Computed values

Within HSE12, VBr2Cl (#40) is found to have a total magnetic moment per atom of 0.5 Bohr magnetons per atom. Within r2SCAN+D3(BJ), C34H54S2 (#2) (remark: doubtful: the cell isn't fully relaxed) is found to have a ΔHf of -0.2 eV per atom. Within PET-MAD-S 1.6 (machine-learned potential), In2Sc2P3F3 (#5) is found to have a min. optical phonon freq. at Γ (imag. as negative) of 64.12 cm-1. Within r²SCAN, Mn3CrZr4 (#123) is found to have a calculated band gap of 0.0 eV. Cs2LiRhF6 (P-3m1) (+1% uniaxial strain along [11-20]) was studied in GGA-PBEsol, where its average Poisson strain equals -0.242 %. Ga2MnV3C2 (#164) (P-3m1 atomic arrangement with 17% mixed pairs) was studied in r²SCAN, where its atomic volume equals 12 Å³ per atom. TiNbN2 (R-3m) (on the lattice of TiVN2) was studied in r²SCAN, where its ⟨dNN⟩ equals 2.063 Å and its average Nb-site bond length (6 nearest neighbors) equals 2.136 Å. Within HSE12, Yb3AgK2S6 (#12) (remark: doubtful: a missing or small moment may come from starting with too little spin, or none) is found to have a N(E) within ~0.4 eV of EF of 0.486 states/eV per atom. Pt2SnZrSe8 (#1) (biaxial ε∥ = +2%, (001) plane) was studied in HSE, where its calculated Eg^dir equals 1.515 eV. Within r2SCAN+D3(BJ), CTe2 (#60) is found to have a longest center-to-vertex distance in the C coordination polyhedron of 1.904 Å. In2Eu (#74) (in the EuCd2 lattice) was studied in r²SCAN, where its N(E) within ~0.4 eV of EF equals 1.254 states/eV per atom, its spin polarization near EF equals 68.75 % and its maximum atom-resolved spin moment equals 6.610 μB. Within LDA, TaMoIrRh (Pmmm) is found to have an atomic volume of 15 Å³ per atom.